DFT results

At the ωB97M-V//ωB97X-D3(BJ) level, the gas-phase dissociative electron attachment e⁻ + BMe2(iPr) → BMe2 + iPr⁻ (remark: not checked against measurements) shows a thermochemical threshold energy at 0 K of 4.42 eV.